Calculated properties

We ran PBEsol on R-phase NiTi (P-3, #147) and found that its computed energy band gap is 0.00 eV. Experiment gives NiTi (phase not stated) a band gap of 0 eV (metallic, no gap).